Simulation summary

GGA-PBEsol run on clean Si(001)-(2×1) surface, band of the antisymmetric P-H stretch of PH2 bonded to Ge (one mode per cell) at the reacting site after the step PH3(g) → PH2* + H* (at the two atoms of one dimer (bare Ge and bare Ge)), lateral cell size 2.4 nm² (remark: the product may have lower forms) finished: harmonic wavenumber = 2278 cm-1
LAK + Boltzmann transport with a constant mean free path run on A15 Nb3Si in Pm-3n, r2SCAN structure (remark: the same calculation in r2SCAN missed its lab check; the lattice has imaginary phonons at 295 K in one or more functionals) finished: ordinary low-field Hall coefficient R_H at 295 K (negative for electrons) = 1.61 ×10⁻¹⁰ m³/C
ωB97M-V//ωB97X-D3(BJ) run on gaseous SeO(OH)⁺, cation of: hydroxooxoselenium finished: ground-state multiplicity = 1
r²SCAN run on non-crystalline In-Ga oxide of metal composition In:Ga = 1:1, O atom (bonded to 2 In and 2 Ga; 3.01 Å from the defect) at an O vacancy holding two H (charge 0; as two H on metals; the missing O was bonded to 1 In and 2 Ga; nearest metals Ga at 1.9 Å, Ga at 2.0 Å, In at 2.2 Å, In at 3.2 Å and Ga at 3.2 Å) (remark: not checked against measurements; a learned potential made the glass; with the core hole its sign may differ) finished: initial-state O 1s binding energy relative to the average for oxygen in the defect-free film = 0.06 eV, ΔE_B(O 1s, initial state) with respect to the same site in the defect-free cell = -0.05 eV
r2SCAN-D4//ωB97X-D3(BJ) run on gaseous IrMeF, name: fluoro(methyl)iridium (remark: a ground state's spin is unsure) finished: electronic energy of the quartet relative to the doublet = 0.11 eV
r2SCAN on r2SCAN+rVV10 geometries run on amorphous SiC:H dielectric whose H atomic fraction is 42% (represented by Si40C44H60), one Cl2 molecule (remark: not checked against measurements; the glass is a bond-switching model; for the intact gas, which may also react with the glass) finished: ΔE_sol (free gas → lowest-energy site, negative if exothermic, median over 3 cells) = 0.22 eV
r²SCAN run on reduced-density amorphous InGaZnO4 (ρ = 4.75 g cm⁻³), In atom (bonded to 5 O; 3.77 Å from the defect) at interstitial H (charge -1; as H on metal; nearest metals Zn at 1.6 Å, Zn at 1.7 Å, Ga at 3.7 Å, In at 3.8 Å and Zn at 3.9 Å) (remark: such values missed their lab check, which had only other elements; a learned potential made the glass; usually not the lowest form at this charge; includes a lasting rearrangement of the glass; the sign means little, as η is near 1) finished: QCC C_Q for In-115 = -262 MHz, quadrupolar asymmetry = 0.93
rev-vdW-DF2 run on Al(N(CH3)2)* on Al/Ni-terminated NiAl(110) (remark: this method missed its lab check) finished: formation energy referenced to solid Al and gas-phase CH4, NH3 and H2 = 0.65 eV
HSE run on interstitial hydrogen in amorphous indium zinc oxide (In:Zn = 1:5), site mean (remark: a learned potential made the glass; not checked against measurements; only 9 of 24 sites gave a value; a larger cell would probably lower r2SCAN's barrier at most sites) finished: smallest single-jump barrier for metal-bonded H to form a hydroxyl group, charge state -1 = 1.12 eV
DD-PBE0 run on F interstitial in 2:1:1 (In:Ga:Zn) amorphous In-Ga-Zn oxide, site occupied as fluoride at defect charge -1, F sitting 2.15 and 2.24 Å from two In cations and 2.23 Å from one Zn, electron chemical potential at the CBM, ½F2 reference state (remark: a learned potential made the glass; not checked against measurements; one site in one model) finished: E_f (q = -1) = -3.38 eV
r²SCAN run on Al replacing Ti in the TiN(001) / a-Ta2O5 / TiN(001) stack with 5.2 O atoms per nm² in excess, at interface 1 in the electrode's terminating plane, bound to 5 N + 1 O, defect density 8.6×10¹³ per cm² (remark: one site in one model; only its sign was checked against measurements) finished: shift in electron barrier height (positive if the EWF increases) = 0.08 eV
ωB97M-V//ωB97X-D3(BJ) run on dissociation of Fe(CO)3(N2)⁺ into Fe(CO)2(N2) and CO⁺ in the gas phase (remark: not checked against measurements; the double hybrid and the other functionals disagree; far from the other functionals; a ground state's spin is unsure) finished: dissociation energy at 0 K = 8.95 eV
GGA-PBEsol run on Ti-doped tetragonal ZrO2 (P42/nmc) with 12.5% of the cation sites substituted, lattice-matched to the polar phase's (001) plane under +2% biaxial strain, own minimum-energy orientation, cation disorder from a single Zr28Ti4O64 SQS (remark: not checked against measurements; the tetragonal cell is distorted, and is tetragonal only on average) finished: smallest of the three pseudocubic lattice parameters = 5.024 Å, intermediate-length cell edge in the pseudocubic setting = 5.107 Å, pseudocubic long-axis length = 5.346 Å
transition-state theory on ωB97M-V//r2SCAN+rVV10 run on OH-terminated amorphous Ta2O5 (4.7 OH nm⁻²), MoOF4 adsorbed, lateral cell area: 1.27 nm² (remark: not checked against measurements; includes a surface proton's move; one patch of a glass that a learned potential made; the slab has a lower form) finished: Arrhenius activation energy of molecular desorption at 250 °C = 1.61 eV, decadic logarithm of the molecular desorption rate constant in s⁻¹ at 150 °C = -0.9, decadic logarithm of the molecular desorption rate constant in s⁻¹ at 250 °C = 2.8, decadic logarithm of the molecular desorption rate constant in s⁻¹ at 350 °C = 5.2, decadic logarithm of the molecular desorption rate constant in s⁻¹ at 450 °C = 7.0
r²SCAN run on cubic Y2O3 in Ia-3, Al on Y's site next to interstitial H, in its lowest form at each charge (remark: the supercell may bias an open shell's anisotropy; not checked against measurements) finished: lowest eigenvalue of the elastic dipole tensor in charge state +2, with the Fermi level at the VBM (positive for lattice expansion) = -9.6 eV, intermediate principal value of the elastic dipole tensor (positive = expansive) for charge state +2, Fermi level at the VBM = -7.8 eV, largest elastic dipole eigenvalue at charge +2, Fermi energy at the valence-band maximum (positive if the lattice expands) = 2.0 eV
harmonic transition-state theory on r2SCAN+rVV10//rev-vdW-DF2 run on transfer of N(CH3)2 from adsorbed Mo(N(CH3)2)(NH) to the Mo/N-terminated β-Mo2N(001) surface to leave adsorbed Mo(NH) (remark: the same calculation in rev-vdW-DF2 missed its lab check on barriers) finished: log10 of the forward rate constant in s⁻¹ at 200 °C = -4.4, log10 of the forward rate constant in s⁻¹ at 300 °C = -1.4, log10 of the forward rate constant in s⁻¹ at 400 °C = 0.7
RPBE//rev-vdW-DF2 run on the reaction N2O* → NO* + N* on Ni(111) finished: transition-state level on the energy profile, with the gas-phase reactant as zero = 0.70 eV
RPBE//r2SCAN+rVV10 run on TiN(111) capped by 1 ML O in the next-layer N positions, with one in three O bearing H, reaction Mo(cht)(CO)3 → Mo(cht)(CO)2* + CO (Mo(cht)(CO)3 = tricarbonyl(cycloheptatriene)molybdenum), lateral cell area: 0.93 nm² (remark: r2SCAN+rVV10 missed its lab check on barriers; a higher saddle may lie on the way) finished: reaction barrier from the adsorbed state = 2.33 eV, E_TS − E(separated reactants) = 2.55 eV
rev-vdW-DF2 run on the reaction CCHCHCC* → CHCHC* + C2* on Ru(10-15) (remark: not checked against measurements) finished: ΔE_rxn (species adsorbed separately) = -0.22 eV
LC-ωPBE-D3(BJ)/SMD//B3LYP-D4 run on Si–O bond cleavage in SiH(OH)2–OSiH3 (hydrogen silsesquioxane cluster model) by F⁻ in aqueous solution, associative pathway, 3 additional explicit waters, etchant concentration 1 mol/L (remark: this method missed its lab check; the change with temperature is unreliable) finished: per-bond log10 TST rate (rate in s⁻¹) for 1 M etchant at T = 80 °C = 1.8
PBE0-D3(BJ)//ωB97X-D3(BJ) run on gas-phase negative ion formation via e⁻ + SiH2ClI → SiHClI⁻ + H (remark: not checked against measurements) finished: thermodynamic energy threshold E_thr at 0 K = 1.10 eV
r2SCAN + transition-state theory with a kT/h prefactor run on host Ga-O bond close to the interface of an amorphous HfO2 film on amorphous InGaZn4O7, 2.1 Å into the amorphous InGaZn4O7 from interface 1, total charge 0, reaction: Ga-O + H2 → Ga-H + H-O (remark: one path at one site in one model; the products have a lower arrangement; not checked against measurements) finished: zero-point-corrected log10 of the reverse reaction rate in s⁻¹ at 125 °C = 10.3, zero-point-corrected log10 of the reverse reaction rate in s⁻¹ at 400 °C = 11.6
HSE06 ΔSCF on r2SCAN+rVV10 geometries run on clean (0001) face of Al2O3 in the alpha phase, N atom (in C2H6N; bonded to 2 C, and to Al of the surface) of the adsorbed product of the step SiMe3(NMe2) → SiMe3* + NMe2*, surface coverage 0.73 nm⁻² (remark: its lab check passed, but had no case like this; the product may have lower forms) finished: binding energy E_b of the nitrogen 1s level with respect to the vacuum level of the surface without adsorbates (calibrated to one measured line) = 401.35 eV
HSE run on Cl-decorated O vacancy near the interface of amorphous SiO2 on amorphous InGaZnO4, in the amorphous InGaZnO4, 1.3 Å away from interface 1 (remark: one site in one model; not checked against measurements) finished: binding energy E_b referenced to an isolated Cl atom, positive for a bound state, with the defect charge unchanged at +1 = 3.92 eV